Computed values

1. layer of adsorbed CH3C(NCH3)2 on the Co/Si-terminated CoSi2(110) slab, 1.62 nm² cell, Me-amd: N,N'-dimethylacetamidinate: rev-vdW-DF2 (remark: not checked against measurements) ΔE_f per adsorbate at θ = 0.6 nm⁻² (ref. CH4(g), NH3(g), H2(g)) 2.71 eV, ΔE_f per adsorbate at θ = 1.2 nm⁻² (ref. CH4(g), NH3(g), H2(g)) 2.77 eV, ΔE_f per adsorbate at θ = 1.9 nm⁻² (ref. CH4(g), NH3(g), H2(g)) 2.82 eV, ΔE_f per adsorbate at θ = 2.5 nm⁻² (ref. CH4(g), NH3(g), H2(g)) 2.86 eV, ΔE_f per adsorbate at θ = 3.1 nm⁻² (ref. CH4(g), NH3(g), H2(g)) 3.04 eV, ΔE_f per adsorbate at θ = 3.7 nm⁻² (ref. CH4(g), NH3(g), H2(g)) 3.38 eV
2. CH3O/Ir(100), 1.19 nm² cell: optB88-vdW//rev-vdW-DF2 (remark: a forced packing, past saturation) ΔE_f per adsorbate at θ = 10.9 nm⁻² (ref. CH4(g), H2O(g), H2(g)) 1.31 eV